compound; system; method; remark; result
amorphous mixed oxide of indium, gallium and zinc in the atomic proportions 5:1:6; "In atom (bonded to 6 O; 3.70 Å from the defect) at an O vacancy (charge 0; the missing O was bonded to 1 In, 1 Ga and 2 Zn; nearest metals Ga at 1.4 Å, Zn at 1.6 Å, Zn at 1.7 Å, In at 2.7 Å and Zn at 3.3 Å)"; r2SCAN meta-GGA; "such values missed their lab check, which had only other elements; a learned potential made the glass"; "quadrupole coupling C_Q of ¹¹⁵In 250 MHz; field-gradient asymmetry η 0.49"
amorphous InZnO_x (In/Zn = 5/1); In atom (bonded to 5 O at 2.03 to 2.25 Å), undefected host, quenched structure no. 3; r2SCAN with semicore states; "such values missed their lab check, which had only other elements; a learned potential made the glass"; quadrupole coupling C_Q of ¹¹⁵In 303 MHz
amorphous InGaO_x (In/Ga = 1/1); "In atom (bonded to 5 O; 3.84 Å from the defect) (the higher in coupling of 2 such) at an O vacancy holding one H (charge +1; as H on metal; the missing O was bonded to 1 In and 2 Ga; nearest metals Ga at 1.6 Å, In at 2.1 Å, Ga at 2.1 Å, In at 3.5 Å and Ga at 3.7 Å)"; HSE06 on r2SCAN geometries; "such values missed their lab check, which had only other elements; a learned potential made the glass"; quadrupole coupling C_Q of ¹¹⁵In 212 MHz
amorphous InGaO_x (In/Ga = 3/1); "In atom (bonded to 5 O; 3.37 Å from the defect) at interstitial H (charge +1; as a hydroxyl; nearest metals Ga at 2.4 Å, In at 2.6 Å, In at 2.7 Å, In at 2.8 Å and In at 3.1 Å)"; HSE06 on r2SCAN geometries; "such values missed their lab check, which had only other elements; a learned potential made the glass"; quadrupole coupling C_Q of ¹¹⁵In -374 MHz
amorphous InZnO_x (In/Zn = 2/1); "In atom (bonded to 6 O; 3.95 Å from the defect) at an O vacancy holding one H (charge +1; as H on metal; the missing O was bonded to 3 In and 1 Zn; nearest metals Zn at 2.0 Å, In at 2.1 Å, In at 2.2 Å, In at 2.8 Å and In at 3.5 Å)"; HSE06 on r2SCAN geometries; "such values missed their lab check, which had only other elements; a learned potential made the glass"; quadrupole coupling C_Q of ¹¹⁵In 195 MHz
amorphous In-Ga-Zn oxide (In:Ga:Zn = 3:1:1); In atom (bonded to 6 O at 2.03 to 2.45 Å), defect-free, quenched sample 8; r2SCAN with semicore states; "such values missed their lab check, which had only other elements; a learned potential made the glass"; quadrupole coupling C_Q of ¹¹⁵In 200 MHz
In2O3 with an amorphous structure; "In atom (bonded to 5 O; 3.33 Å from the defect) at interstitial H (charge -1; as H on metal; nearest metals In at 2.0 Å, In at 2.1 Å, In at 2.4 Å, In at 2.8 Å and In at 3.3 Å)"; HSE06 on r2SCAN geometries; "such values missed their lab check, which had only other elements; a learned potential made the glass; usually not the lowest form at this charge"; quadrupole coupling C_Q of ¹¹⁵In 221 MHz
amorphous InZnO_x (In/Zn = 1/2); "In atom (bonded to 6 O; 3.61 Å from the defect) at an O vacancy with two H 4.1 and 4.2 Å away (charge 0; as two H on metals; the missing O was bonded to 4 In; the metals nearest to the vacant site are In at 2.3 Å, In at 2.6 Å, In at 2.6 Å, In at 2.8 Å and Zn at 3.0 Å)"; r2SCAN meta-GGA; "such values missed their lab check, which had only other elements; a learned potential made the glass"; "quadrupole coupling C_Q of ¹¹⁵In -222 MHz; field-gradient asymmetry η 0.64"
amorphous In-Zn oxide (In:Zn = 1:5); "In atom (bonded to 5 O; 3.81 Å from the defect) at an O vacancy with one H 2.2 Å away (charge -1; as H on metal; the missing O was bonded to 4 Zn; the metals nearest to the vacant site are Zn at 1.6 Å, Zn at 1.6 Å, Zn at 1.9 Å, Zn at 2.3 Å and Zn at 3.4 Å)"; r2SCAN meta-GGA; "such values missed their lab check, which had only other elements; a learned potential made the glass; it may ionize in a larger cell; metals trap two of the electrons, and in HSE06 such forms are almost never as stable as charge +1"; "quadrupole coupling C_Q of ¹¹⁵In 248 MHz; field-gradient asymmetry η 0.42"
amorphous mixed oxide of indium, gallium and zinc in the atomic proportions 2:1:2; In atom (bonded to 6 O at 2.07 to 2.63 Å), undefected host, quenched structure no. 6; LAK on r2SCAN geometries; "such values missed their lab check, which had only other elements; a learned potential made the glass"; quadrupole coupling C_Q of ¹¹⁵In -106 MHz
amorphous mixed oxide of indium, gallium and zinc in the atomic proportions 3:2:1; "In atom (bonded to 6 O; 3.59 Å from the defect) at an O vacancy holding one H (charge +1; as H on metal; the missing O was bonded to 2 In and 1 Ga; nearest metals Ga at 1.8 Å, In at 2.2 Å, In at 2.3 Å, In at 3.6 Å and Ga at 3.7 Å)"; LAK on r2SCAN geometries; "such values missed their lab check, which had only other elements; a learned potential made the glass"; quadrupole coupling C_Q of ¹¹⁵In -206 MHz
amorphous InGaO_x (In/Ga = 2/1); "In atom (bonded to 6 O; 2.89 Å from the defect) at interstitial H (charge -1; as a hydroxyl; nearest metals Ga at 2.4 Å, In at 2.5 Å, In at 2.7 Å, In at 2.9 Å and In at 3.0 Å)"; HSE06 on r2SCAN geometries; "such values missed their lab check, which had only other elements; a learned potential made the glass; the structure isn't a minimum in HSE06; it may ionize in a larger cell; metals trap two of the electrons, and in HSE06 such forms are almost never as stable as charge +1"; quadrupole coupling C_Q of ¹¹⁵In 271 MHz
amorphous In-Ga-Zn oxide (In:Ga:Zn = 2:1:1); "In atom (neighbours O at 2.09, 2.13, 2.15, 2.19 and 2.22 Å; H at 1.83 Å; nearest metal Zn at 2.85 Å; 1.83 Å from the defect) at interstitial H (charge -1; as H on metal; nearest metals In at 1.8 Å, In at 1.9 Å, Zn at 2.7 Å, Zn at 3.0 Å and In at 3.2 Å)"; r2SCAN meta-GGA; "such values missed their lab check, which had only other elements; a learned potential made the glass; usually not the lowest form at this charge"; "quadrupole coupling C_Q of ¹¹⁵In 182 MHz; field-gradient asymmetry η 0.30"
amorphous mixed oxide of indium, gallium and zinc in the atomic proportions 10:1:1; "In atom (with a share of the trapped electrons; neighbours O at 2.15, 2.21, 2.27, 2.36 and 2.36 Å; nearest metal In at 2.74 Å; 2.72 Å from the defect) at interstitial H (charge -1; as a hydroxyl; nearest metals Ga at 2.4 Å, In at 2.6 Å, In at 2.7 Å, In at 2.7 Å and In at 3.2 Å)"; LAK on r2SCAN geometries; "such values missed their lab check, which had only other elements; a learned potential made the glass; metals trap two of the electrons, and in HSE06 such forms are almost never as stable as charge +1; includes a lasting rearrangement of the glass"; "quadrupole coupling C_Q of ¹¹⁵In 189 MHz; field-gradient asymmetry η 0.59"
amorphous InGaO_x (In/Ga = 1/2); In atom (bonded to 5 O at 2.05 to 2.32 Å), undefected host, quenched structure no. 5; r2SCAN with semicore states; "such values missed their lab check, which had only other elements; a learned potential made the glass"; quadrupole coupling C_Q of ¹¹⁵In -302 MHz
amorphous mixed oxide of indium, gallium and zinc in the atomic proportions 4:1:1; "In atom (neighbours O at 2.13, 2.14, 2.14 and 2.15 Å; H at 1.85 Å; nearest metal In at 3.28 Å; 1.85 Å from the defect) at interstitial H (charge -1; as H on metal; nearest metals In at 1.8 Å, In at 2.1 Å, Zn at 3.0 Å, In at 3.1 Å and In at 3.4 Å)"; r2SCAN meta-GGA; "such values missed their lab check, which had only other elements; a learned potential made the glass; usually not the lowest form at this charge"; "quadrupole coupling C_Q of ¹¹⁵In 208 MHz; field-gradient asymmetry η 0.48"